- α-cristobalite SiO2(101) surface with 4.9 Cl atoms per nm², reaction MoOCl4 → MoOCl4* (with its Mo=O added across a bond of the surface's Si, which opens), 1.63 nm² surface unit cell: r²SCAN+rVV10 interatomic distance across the newly formed Mo–O bond in the relaxed product 1.90 angstrom, interatomic distance across the newly formed O–Si bond in the relaxed product 1.62 angstrom